Computed values

## Ti3Fe5RuSi3 [Imm2]
PET-OMat-S+D3(BJ) (machine-learned potential) results
energy of formation: -0.8 eV per atom

## SnPb5Se8 [C2/m]
DFT-LDA results
remark: doubtful: it includes the strain energy of another functional's geometry
energy of formation: -0.3 eV per atom

## HfTiN2 [P63/mmc]
r2SCAN+SOC results
remark: doubtful: it includes the strain energy of another functional's geometry
energy of formation: -1.9 eV per atom

## Li2Mg3CdSc2Te8 [C2]
PET-OMat-S (machine-learned potential) results
energy of formation: -0.9 eV per atom

## Bi2OS2 [C2/m]
DFT (r2SCAN) results
energy of formation: -0.7 eV per atom

## Hf2Ta2V3C7 [R3m]
hybrid DFT (HSE06) results
energy of formation: -0.7 eV per atom

## LaScGa2 [P4/mmm]
PET-MAD-S 1.6 (machine-learned potential) results
energy of formation: -0.6 eV per atom

## CsKRb2Ca4As4 [I4mm]
AM05 results
remark: doubtful: it includes the strain energy of another functional's geometry
energy of formation: -0.9 eV per atom